Simulation summary

We ran TPSS on Ag1 Ba1 Ga1 Pd1 (R3m) and found that its ΔH<sub>f</sub> is -0.43 eV/atom.

When As4 Au4 Ge3 Sn1 (P1) is calculated with r²SCAN+D3(BJ)-ATM, the ΔH<sub>f</sub> is -0.09 eV/atom.

We ran AM05 on Ac1 K2 La1 S4 (P2/m) (remark: doubtful: it includes the strain energy of another functional's geometry) and found that its ΔH<sub>f</sub> is -1.83 eV/atom.

We ran r²SCAN+rVV10+SOC on AgSbSn2 (P4/mmm) and found that its ΔH<sub>f</sub> is 0.21 eV/atom.

We ran hybrid DFT (HSE06) on AuCuAl (Ama2) and found that its ΔH<sub>f</sub> is -0.32 eV/atom.

When Ca2 Pb1 Se1 Sr1 Te3 (Pm) is calculated with AM05, the ΔH<sub>f</sub> is -1.37 eV/atom.

When Al1 Ba2 Ge1 P1 (P2<sub>1</sub>/m) is calculated with DFT (r2SCAN), the ΔH<sub>f</sub> is -0.87 eV/atom.

When Ag1 Au2 In2 Pd1 (P-4m2) is calculated with r²SCAN+rVV10, the ΔH<sub>f</sub> is -0.14 eV/atom.

We ran hybrid DFT (HSE06) on Al1 Ga2 Pd1 Sr2 (P-6m2) and found that its ΔH<sub>f</sub> is -0.55 eV/atom.

When Ca1 La1 (R-3m) is calculated with DFT (r2SCAN), the ΔH<sub>f</sub> is 0.08 eV/atom.

When Br1 Cl1 I6 Mg4 (Cm) is calculated with SCAN+rVV10, the ΔH<sub>f</sub> is -1.56 eV/atom.

When ZrZnAl2 (P4/mmm) is calculated with optB88-vdW, the ΔH<sub>f</sub> is -0.49 eV/atom.